Computed values

| crystal | space group | method | result |
|---|---|---|---|
| Y2MgSe4 | I-42d | hybrid DFT (HSE06) | computed minimum vertical gap between the valence and conduction bands 2.58 eV; computed band gap including spin-orbit coupling 2.53 eV |
| tetragonal (NH₄)₂MnCl₆ | No. 87 | r2SCAN+U+rVV10 | volume per atom 13.3 A^3/atom |
| Y2Cu2Si3 | Cmcm | DFT (r2SCAN) | volume per atom 17.2 A^3/atom |
| tetragonal Ba(O₂)₅ | No. 123 | r2SCAN+rVV10 | volume per atom 17.6 A^3/atom |
| triclinic Bi₄(BO₃)₄(O₂) | No. 2 | DFT (r2SCAN) | nearest-neighbour O–O distance 1.20 Å; minimum boron–oxygen bond distance d_min 1.36 Å; minimum bismuth–oxygen bond distance d_min 2.12 Å |
| cubic Y₂Rh₆BC | No. 225 | DFT (r2SCAN) | volume per atom 14.4 A^3/atom |
| SrCu10In | Pmmm | DFT (r2SCAN) | intraband plasma frequency 5.38 eV; Fermi-surface rms average of vF 7.05 ×10⁵ m/s; bulk resistivity × electron mean free path 12.7 ×10⁻¹⁶ Ω m²; ħω_p,min 4.98 eV; maximum plasma frequency 5.92 eV; ρλ product along the best axis 10.8 ×10⁻¹⁶ Ω m² |
| MgRh2CuB | P4/mmm | DFT (r2SCAN) | Cu-site Vzz -0.51 ×10²¹ V/m²; Cu quadrupolar asymmetry parameter ηQ 0.00; Cu NQCC (absolute value) 2.70 MHz; Cu NQR frequency ν_NQR (highest line) 1.35 MHz; B-site Vzz 0.62 ×10²¹ V/m²; B quadrupolar asymmetry parameter ηQ 0.00 |
| RbKOs2O8 | I-4m2 | hybrid DFT (HSE06) | magnitude of the largest Os magnetic moment within atomic spheres 0.33 μB |
| rhombohedral Fe(H₂PO₄)₃ | No. 167 | r2SCAN+U | energy above hull (E_hull) 22 meV per atom; mass density 2.14 g/cm^3 |
| orthorhombic NiVTe₂ | No. 64 | r2SCAN+rVV10 | minimum nickel–tellurium bond distance d_min 2.49 Å; minimum nickel–vanadium bond distance d_min 2.59 Å |
| tetragonal Mg₉In₄ | No. 87 | DFT (r2SCAN) | volume per atom 22.5 A^3/atom |